crystal; case; functional; remark; result
aqueous-phase oxidation of SiF₃-Si(SiH₃)₃ (a model cluster for silicon) by HO₂⁻ at the Si-Si bond; stepwise oxidative pathway, 1 M etchant, 3 added explicit waters; B3LYP-D4/C-PCM; this method missed its lab check; increase in Gibbs energy at 25 °C across the pair of points setting the barrier in ωB97M-V 20.5 kJ/mol
gas-phase ion-pair formation e⁻ + SH(OMe) → SH⁻ + OCH3⁺ (rearranged) + e⁻; -; B2GP-PLYP-D3(BJ)//ωB97X-D3(BJ); not checked against measurements; minimum energy thermochemically required for the reaction at 0 K 7.45 eV